According to B2GP-PLYP-D3(BJ)//ωB97X-D3(BJ), the gas-phase EI fragmentation IrHF2 + e⁻ → [IrF2]⁺ + H + 2e⁻ (remark: not checked against measurements) has a 0 K thermochemical threshold energy of 13.28 eV.
At the ωB97M-V//ωB97X-D3(BJ) level, the gas-phase dissociative ionization e⁻ + FeCpCl(CO) → FeCp(CO)⁺ + Cl + 2 e⁻ (remark: not checked against measurements; a ground state's spin is unsure) shows a 0 K thermochemical threshold energy of 10.39 eV.
At the ωB97M-V//ωB97X-D3(BJ) level, the gas-phase dissociative electron attachment e⁻ + BMe2I → BMe2⁻ + I (remark: not checked against measurements) shows a 0 K thermochemical threshold energy of 3.63 eV.
According to PBE0-D3(BJ)//ωB97X-D3(BJ), the gas-phase DEA reaction GeCl2(OH) + e⁻ → GeCl(OH)⁻ + Cl (remark: not checked against measurements) has a 0 K thermochemical threshold energy of 1.10 eV.
At the CCSD(T)//ωB97X-D3(BJ) level, electron-impact dissociative attachment of CoHF gas forming CoF and H⁻ (remark: not checked against measurements; a ground state's spin is unsure) shows a 0 K thermochemical threshold energy of 2.34 eV.
At the ωB97M-V//ωB97X-D3(BJ) level, the gas-phase dissociative ionization e⁻ + Cu(nacnac)(PH3) → Cu(nacnac) + PH3⁺ + 2 e⁻ (nacnac: N,N'-dimethyl-2,4-pentanediiminato) (remark: not checked against measurements) shows a 0 K thermochemical threshold energy of 10.88 eV.
According to CCSD(T)//ωB97X-D3(BJ), the gas-phase dissociative electron attachment e⁻ + SiBr(NMe2) → SiBr + NMe2⁻ (remark: not checked against measurements) has a 0 K thermochemical threshold energy of 3.53 eV.
According to B2GP-PLYP-D3(BJ)//ωB97X-D3(BJ), the gas-phase dissociative ionization e⁻ + Ru(allyl)I(CO)2 → Ru(allyl)(CO)2 + I⁺ + 2 e⁻ (remark: not checked against measurements; includes a large, rough spin-orbit shift) has a 0 K thermochemical threshold energy of 12.56 eV.
At the ωB97M-V//ωB97X-D3(BJ) level, the gas-phase dissociative ionization e⁻ + InH2(NHMe) → InH2⁺ + NHMe + 2 e⁻ (remark: not checked against measurements) shows a 0 K thermochemical threshold energy of 9.62 eV.
According to r2SCAN-D4//ωB97X-D3(BJ), the gas-phase dissociative electron attachment e⁻ + GeCl3(OiPr) → GeCl2(OiPr) + Cl⁻ (remark: not checked against measurements) has a 0 K thermochemical threshold energy of 0.20 eV.
At the r2SCAN-D4//ωB97X-D3(BJ) level, the gas-phase dissociative attachment of an electron to [CuF]2 (ionic fragment: CuF⁻, neutral fragment: CuF) (remark: not checked against measurements) shows a 0 K thermochemical threshold energy of 0.69 eV.
According to ωB97M-V//ωB97X-D3(BJ), the gas-phase dissociative ionization e⁻ + Ir(EtCp)(C2H4)2 → Ir(EtCp)(C2H4)⁺ + C2H4 + 2 e⁻ (remark: not checked against measurements) has a 0 K thermochemical threshold energy of 8.73 eV.